DFT results

PBEsol run on Ca-La-Ni compound Ca2LaNi (space group P4mm) finished: cell volume per atom = 29.4 Å^3/atom
HSE06 run on CaTiO3 (space group R-3), N substituting for O, 1 in 24 finished: cell parameter a = 5.275 Å, lattice constant c = 15.10 Å, average distance from the impurity site to its closest neighbour = 1.977 Å, ΔV/V (per-atom volumes) = 0.682 %